First-principles data

low-density amorphous InGaZnO<sub>4</sub> (5.53 g/cm³), Ga atom (bonded to 4 O; 2.92 Å from the defect) at interstitial H (charge +1; as a hydroxyl; nearest metals Zn at 2.4 Å, In at 2.6 Å, In at 2.7 Å, Ga at 2.9 Å and In at 3.4 Å) by HSE06 on r2SCAN geometries (remark: such values missed their lab check; a learned potential made the glass; includes a lasting rearrangement of the glass) => quadrupole interaction constant C_Q of the ⁷¹Ga nucleus -12.9 MHz